DFT results

When BaCaAlTaO6 in No. 216 is calculated with DFT (r2SCAN), the volumetric mass density is 6.65 g/cm³, the formation energy with respect to competing phases is 63 meV per atom and the cohesive energy is 6.55 eV/atom.
We ran DFT (r2SCAN) on La3B3N in R3m and found that its volumetric mass density is 5.58 g/cm³ and its cohesive energy is 5.75 eV/atom.
When KMn15Se15I in No. 8 is calculated with hybrid DFT (HSE06), the volumetric mass density is 4.15 g/cm³ and the formation energy with respect to competing phases is 72 meV per atom.
We ran r2SCAN+rVV10 on Y2CdSe4 in No. 36 and found that its volumetric mass density is 5.68 g/cm³, its formation energy with respect to competing phases is 35 meV per atom and its cohesive energy is 4.71 eV/atom.